compound & symmetry & case & method & result \\
\hline
MgCd2ZnS2O2 & Amm2 & Cl substituting for S (next to 2 Zn), 1 in 8 & DFT-PBE & ΔE_sub 0.21 eV \\
AlIr2Si2(10-10) & No. 164 & film thickness 3.6 Å & DFT-PBEsol & E_surf 2.22 J m⁻² \\